Calculated properties

| compound | space group | case | method | remark | result |
|---|---|---|---|---|---|
| K₂MnGeF₆ | R-3 | (0001) biaxial strain, ε = -1% | r2SCAN | - | maximum local spin moment 4.581 μB; elastic strain energy 1.140 meV/atom; mean in-plane stress σ_∥ (positive = tensile) -0.959 GPa |
| Ba₂MnSe₄ | Fmmm | - | HSE06 | not the ground state | maximum local spin moment 3.842 μB |
| C₁₀H₂₂MnN₄O₁₆P₄ | P-1 | - | r2SCAN+rVV10 | - | maximum local spin moment 4.397 μB |
| MnSbS₂Br | C2/m | (001) biaxial strain, ε = -2% | r2SCAN+rVV10 | - | maximum local spin moment 4.475 μB |
| ordered VZrSe₃.₅Te₀.₅ | Pm | fixed Hf₂Zr₂Se₇Te cell | HSE06+D3(BJ) | - | maximum local spin moment 1.805 μB |
| beta2-Na₂UF₆ | - | - | PBEsol+U | - | maximum local spin moment 1.704 μB |
| M-gadolinium niobate | - | +3% biaxial strain in (001), no Poisson relaxation | HSE06 | - | maximum local spin moment 6.954 μB |
| CuSiF₆ (copper(II) hexafluorosilicate) | P-31c | - | r2SCANh | - | maximum local spin moment 0.866 μB |
| KFeF₆ | R-3 | - | r2SCAN | - | maximum local spin moment 2.505 μB; median photon energy hν for optical transitions 4.712 eV |
| Cd₂MnPN₄ | Amm2 | fixed Zn₂MnPN₄ cell | HSE06 | - | maximum local spin moment 3.345 μB |
| MnFeS₂ | P-4m2 | (001) biaxial strain, ε = -1% | HSEsol | not the ground state; doubtful | maximum local spin moment 3.841 μB |
| PbVS₃ | Cmc2₁ | - | WC | - | maximum local spin moment 0.879 μB |
| CrRuIrGa | R3m | uniaxial strain ε = +1% along [1-100] | HSEsol | doubtful: the result may have an error that comes from the set-up or the analysis | maximum local spin moment 2.655 μB |
| Ca2AlCrF10 | P-1 | at 6 GPa | HSE06 | - | maximum local spin moment 2.852 μB |
| PtNO₂F₆ | Cmmm | uniaxial strain ε = -0.8% along [010] | HSE06+D3(BJ) | - | maximum local spin moment 0.571 μB |
| SrLa₂FeO₅ | I4/mcm | - | r2SCAN | - | maximum local spin moment 3.500 μB |